Compound  Space group  System  Theory  Remark  Result
Nb  No. 229  edge dislocation with a ⟨100⟩ Burgers vector, b = ⟨100⟩, ξ ∥ ⟨011⟩, (011) glide plane, periodic array of dipoles with cores spaced 21 Å  PBEsol  not checked against measurements  minimum Voronoi atomic volume deviation from the bulk value in the core region -10.2 %; upper limit of the per-atom Voronoi volume change with respect to the perfect crystal, core region 24.0 %
α-Al2O3  -  Na in an interstitial position (Na_i)  HSE06  a lower state may be missing; a further charge may be stable; this method missed its lab check  most positive stable charge 1 e; minimum stable charge q_min 0.00 e
m-phase Hf0.5Zr0.5O2 with P21/c symmetry  -  Hf16Zr16O64 SQS supercell, one configuration, matched to the polar phase's (101) plane at -3% biaxial strain, own lowest-energy orientation  r2SCAN+rVV10  not checked against measurements; the monoclinic phase is strongly distorted  short lattice constant of the pseudocubic cell 4.889 Å; intermediate pseudo-cubic cell parameter 5.212 Å; largest of the three pseudocubic cell lengths 5.471 Å
diamond-cubic Ge  -  substitutional S impurity (SGe), atoms exchanged with reservoirs of the pure elements  rev-vdW-DF2 with HSE06 band edges  an unsure finite-size correction; not checked against measurements  formation energy with the Fermi level at midgap 1.09 eV; most stable charge state with the Fermi level at midgap 0.00 e
Mo5Si3  I4/mcm  jump of one host Mo atom into a neighboring Mo vacancy, 2.86 Å jump with fractional vector 0, 0.15, -0.5, from the 16k Mo site to an equivalent one  PBEsol  not checked against measurements  saddle-point energy relative to the initial state 2.86 eV
Si(001)-2x1:H containing one surface Sn atom, placed at the closest like site that is not a bonded neighbour of the reaction site  -  reaction H* + H* → H2(g) (recombinative desorption) at the two atoms of one dimer (Si-H and Si-H), A = 2.36 nm² per surface cell  transition-state theory on rev-vdW-DF2//r2SCAN+rVV10  r2SCAN+rVV10 missed its lab check on barriers  log10[k(400 °C)/s⁻¹] -4.9; log10[k(600 °C)/s⁻¹] -0.7; log10[k(800 °C)/s⁻¹] 2.0; log10[k(1000 °C)/s⁻¹] 3.8
additional Ca atom in organosilicate glass (SiCOH) containing one CH3 group for every three Si  -  total charge +2, EF halfway between the band edges, sample mean over cells with the metal at each cell's lowest-energy site  PBEsol on r2SCAN geometries  not checked against measurements; the glass is a bond-switching model  solution energy referenced to bulk Ca -1.23 eV; solution energy referenced to the isolated Ca atom -3.34 eV
the gas-phase dissociative electron attachment e⁻ + BCl2(NSi2H6) → BCl(NSi2H6) + Cl⁻  -  -  CCSD(T)//ωB97X-D3(BJ)  not checked against measurements  thermochemical threshold Eth(0 K) 1.58 eV
free-standing α-PbO2-type (Pbcn) SnO2(001) slab with 5 cation layers  -  orientation given in the axes of a 4.7 × 5.7 × 5.2 Å cell, both faces clean  r2SCAN+rVV10  the same calculation in HSE06 missed its lab check; the k-mesh can miss a band edge  depth of the bulk valence band maximum below the average of the two surface vacuum levels 8.24 eV
H/Si(111) at a coverage of one H on every top-layer Si atom  -  etch step (*Si)SiH2Cl → *SiCl + SiH2(g) (SiH2 leaving), simulation cell of 1.15 nm²  HSE06-D3(BJ)//r2SCAN+rVV10 with a CCSD(T) cluster correction  r2SCAN+rVV10 missed its lab check on barriers; a lower path may exist; the products lie above the transition state; the saddle covers only part of the step; the saddle may be that of another motion  kinetic barrier 2.32 eV; overall barrier height (greatest energy of any state above any preceding one, desorption steps included) 2.78 eV
gas-phase reaction [TaH5]2 → 2 TaH5  -  -  a collision-limit estimate on PBE0-D3(BJ)  not checked against measurements  upper bound on log10(k∞/s⁻¹) at 200 °C -15.2; upper bound on log10(k∞/s⁻¹) at 300 °C -9.4; upper bound on log10(k∞/s⁻¹) at 400 °C -5.2
the reaction Hf(HN(CH3)2)N* → HfN* + HN(CH3)2* on Hf/N-terminated HfN(100)  -  -  harmonic transition-state theory on optB88-vdW//rev-vdW-DF2  the same calculation in rev-vdW-DF2 missed its lab check on barriers; the program warned about an electronic state  log₁₀ of the forward rate constant kf (s⁻¹) at 200 °C 4.9; log₁₀ of the forward rate constant kf (s⁻¹) at 300 °C 6.2; log₁₀ of the forward rate constant kf (s⁻¹) at 400 °C 7.1; base-10 logarithm of the per-site reverse rate constant in s⁻¹ at 300 °C and unit coverages 7.0
gaseous Ir(EtCp)(CO)  -  name: carbonyl(ethylcyclopentadienyl)iridium  r2SCAN-D4//ωB97X-D3(BJ)  not checked against measurements  negative-ion vertical detachment energy 1.72 eV
CuAl2  No. 140  Ru at the Al position (RuAl)  r2SCAN  not checked against measurements  formation energy relative to the most stable Ru site in the extreme Cu-rich limit, where a native defect has zero formation energy 0.38 eV; formation energy relative to the most stable Ru site in the extreme Al-rich limit, where a native defect has zero formation energy 1.71 eV; formation energy relative to the most stable Ru site, at the midpoint of the chemical potential range 1.05 eV
substitutional nitrogen at the O site in the 180° polarization domain wall lying on (010) in Pca2_1 HfO2  -  DW type: locally Pbca with tetragonal pattern inverted and no polar-layer offset, charge: -1, defect position in nonpolar parent cell: (0.25, 0.25, 0.25), site: 4-fold O, DW area per defect: 53 Å², DW motion: O through the cation plane  HSE06 on r2SCAN+rVV10 geometries  not checked against measurements; uncorrected for its images' field, which can attract the wall  easier-direction activation barrier for a domain-wall step across the defect 0.960 eV; harder-direction activation barrier for a domain-wall step across the defect 0.968 eV; Ea for domain-wall motion past the defect (overall, easy direction) 1.035 eV; overall migration barrier of the domain wall past the defect in the harder direction 1.046 eV
bond-breaking step that turns adsorbed AlHF2 into adsorbed AlF2 plus hydrogen adatom on Al/Co-terminated CoAl(110)  -  -  harmonic transition-state theory on RPBE//rev-vdW-DF2  -  base-10 logarithm of the per-site reverse rate constant in s⁻¹ at 300 °C and unit coverages 12.1; log10 γ at 300 °C, γ = reaction probability per gas-surface collision 0.0